Calculated properties

We ran scalar-relativistic r2SCAN on an isolated neutral O–Tc atom pair (lowest state found, impact parameter b = 0, vs. Ecm) (remark: not checked against measurements; r2SCAN's free Tc atom has a configuration that isn't the lowest in CCSD(T)) and found that its distance of closest approach at 1 eV is 1.290 Å, its distance of closest approach at 3 eV is 1.250 Å, its distance of closest approach at 10 eV is 1.154 Å, its distance of closest approach at 30 eV is 1.012 Å and its distance of closest approach at 100 eV is 0.820 Å.
We ran TASK on r2SCAN geometries on SiGe (space group F-43m) doped with 7.3×10²⁰ cm⁻³ Al occupying 3.12% of the Si sublattice (periodically doped ordered alloy, neutral impurities, r2SCAN cell parameters from before doping, excluding SOC) (remark: not checked against measurements) and found that its ΔEV on doping (host-core aligned) is 0.104 eV, its remaining spectral weight at the top of the valence band is 97 %, its aluminum character of the valence band edge is 1.7 %, its shift of the conduction band minimum on doping, referenced to the host atomic cores is 0.055 eV, its conduction-band-edge spectral weight after doping is 99 % and its projection of the CBM state onto Al is 0.5 %.
We ran LAK on r2SCAN geometries on an O atom (bonded to 1 In, 1 Ga and 1 Zn; 3.30 Å from the defect) at an O vacancy (charge 0; the missing O was bonded to 2 In and 2 Zn; nearest metals In at 1.8 Å, Zn at 2.0 Å, Zn at 2.1 Å, In at 2.4 Å and Zn at 3.2 Å) in a-InGaZnO (In:Ga:Zn = 3:1:1) (remark: such values missed their lab check; a learned potential made the glass) and found that its C_Q (e²qQ/h) of ¹⁷O is -3.14 MHz.
When a Sb-for-B substitution (Sb_{B}) in cubic AsB in F-43m, cubic is calculated with G0W0 from r2SCAN + r2SCAN relaxation energies (remark: not converged with the cell's size; not checked against measurements), the charge-state transition level (0/+1) referenced to the VBM is 1.56 eV.
When ThCr2Si2-type Ir2Si2Y is calculated with RPBE (remark: not checked against measurements), the squared Drude plasma frequency (ħω_p)² along a is 13.7 eV² and the (ħω_p,c)² is 27.9 eV².
We ran r2SCAN + T-matrix and Boltzmann transport on a Pd substitutional (Pd_{C}) in diamond (C) (charge state +1, 1 unpaired electron, free-carrier scattering neglected, defect concentration 1 × 10²⁰ cm⁻³) (remark: this method missed its lab check on dopants that give free carriers; leaves out scattering by the defect's spin or reorientation; rough, as its spin state depends on the k-points) and found that its average phonon-defect scattering rate at 4 THz due to force-constant changes only is 3.5 ns⁻¹, its average phonon-defect scattering rate at 6 THz due to force-constant changes only is 35 ns⁻¹, its average phonon-defect scattering rate at 8 THz due to force-constant changes only is 370 ns⁻¹, its average phonon-defect scattering rate at 12 THz due to force-constant changes only is 160 ns⁻¹, its average phonon-defect scattering rate at 16 THz due to force-constant changes only is 140 ns⁻¹ and its average phonon-defect scattering rate at 24 THz due to force-constant changes only is 100 ns⁻¹.
We ran r2SCAN on an interstitial C atom (C_{i}) in Al2Pt in Fm-3m, cubic (ground-state configuration, 1 Pt and 4 Al around C, matrix Pt forced out of lattice positions) and found that its smallest ħω of the three localized C modes in a rigid host lattice is 68 meV, its second-lowest of the three local vibrational mode energies of C (host atoms fixed) is 68 meV and its highest vibrational mode energy ħω of C (host atoms fixed) is 75 meV.
When the aqueous equilibrium [Cu(H2O)4]⁺ + NH2OH ⇌ [Cu(NH2OH)(H2O)3]⁺ + H2O (ligand, in any protonation state: hydroxylamine) is calculated with ωB97M-V/C-PCM//B3LYP-D4 with no outer waters (remark: the same calculation in ωB97M-V/SMD missed its lab check), the binding constant expressed as log10 K at 25 °C is 4.2.
We ran transition-state theory on rev-vdW-DF2//r2SCAN+rVV10 on SiH2I2 adsorbed on a-Si3N4 with 4.3 NH2/nm² and 4.3 NH/nm² (surface cell area 1.16 nm², p = 10 Pa) (remark: not checked against measurements; one patch of a glass that a learned potential made; the adsorbed molecule has a nearly broken bond; the slab has a lower form) and found that its log10 of the equilibrium site occupancy (fraction of sites) by the intact molecule at 250 °C, neglecting reactions is -6.0.
We ran r2SCAN on an O atom (bonded to 1 In and 2 Ga; 3.15 Å from the defect) at interstitial H (charge +1; as a hydroxyl; nearest metals Zn at 2.4 Å, In at 2.6 Å, In at 2.7 Å, In at 2.8 Å and In at 2.8 Å) in amorphous InGaZnO4 (cooled at 3 K/ps) (remark: not checked against measurements; a learned potential made the glass; without the cell's charged background, about 0.2 eV higher per unit of positive charge; with the core hole its sign may differ) and found that its O 1s binding energy shift in the initial-state approximation, relative to the O mean in the pristine film is 0.24 eV and its defect-induced initial-state shift in the O 1s binding energy of the same atom is 0.04 eV.
When Ni2CuSb in Fm-3m (r2SCAN structure) is calculated with LAK (remark: the lattice has imaginary phonons at 295 K in one or more functionals), the ρ₀λ product (constant mean free path approximation) is 7.58 ×10⁻¹⁶ Ω m².
When the reaction SiH2* → SiH* + H* on Si-terminated ZrSi2(021) (axes c < a < b) is calculated with harmonic transition-state theory on r2SCAN+rVV10//rev-vdW-DF2 (remark: the same calculation in rev-vdW-DF2 missed its lab check on barriers), the log10(kf/s⁻¹) at 200 °C is 10.8, the log10(kf/s⁻¹) at 300 °C is 11.2, the log10(kf/s⁻¹) at 400 °C is 11.6 and the log10 of the backward rate constant in site⁻¹ s⁻¹ at 300 °C and unit coverages is 5.8.
When an interstitial H atom adjacent to an interstitial H atom (H_{i}–H_{i}) in α-quartz O2Si in P3221, trigonal (charge -1, spin 1/2, about C2 symmetry, nucleus: Si with 4 O at 1.58 to 1.63 Å, 2.71 Å from the atom with the most spin, mean of 2 alike) is calculated with HSE06 (remark: this charge is never the stable one), the spin density integrated over the atom's Voronoi cell is 0.002 electrons, the net p-electron spin within the atom's projector augmented-wave sphere is 0.001 electrons and the d contribution to the site's PAW-sphere spin magnetisation is 0.001 electrons.
When interstitial B at the coincidence interface of NiAl(110) with bcc Ta(110) (areal solute density 1/0.70 nm⁻², commensurate 2:3 surface cells, θ = 0°, ε(Ta) = 0.1%, 0.1%) is calculated with PBEsol (remark: the same calculation in r2SCAN missed its lab check; an idealized interface, with no sites tried inside the Ta; the conductor would break within itself first), the Δ(2γ_int) per solute atom in the Rice-Wang model, solute on the Ta fracture surface (negative = embrittling) is 1.15 eV.
We ran DD-PBE0 on HSE06 geometries on a P-for-Si substitution adjacent to an interstitial O atom (P_{Si}–O_{i}) in 4H-CSi (4H polytype, charge 0, spin 1/2, on the hexagonal site of Si, about Cs symmetry, nucleus: Si with 4 C at 1.88 to 1.90 Å, 2.71 Å from the atom with the most spin, mean of 2 alike) (remark: this charge is never the stable one; the isotropic part lacks core polarization) and found that its ²⁹Si a_iso is -30.6 MHz and its anisotropic ²⁹Si hyperfine constant b (A∥ = a + 2b) is -0.84 MHz.
We ran RPBE//r2SCAN+rVV10 on the removal of one surface atom as RhO2(g) on initially bare Rh(100), after adsorbing 7.0 O per nm² (1.15 nm² cell) (remark: not checked against measurements; an upper bound) and found that its removal energy at the easiest site found, with any ligands taken from the surface is 4.60 eV.